Within vdW-DF-cx, orthorhombic CuLa4LiO8 [Cmmm] is found to have a mean electron mass of 2.61 m_e.